V<sub>2</sub>TiMoS<sub>8</sub> (Pmm2) by rVV10 (remark: without LO-TO splitting) → highest zone-center phonon frequency 400 cm⁻¹
CsLaS<sub>2</sub> (P6<sub>3</sub>/mmc) by GGA-PBEsol → bulk modulus 40 GPa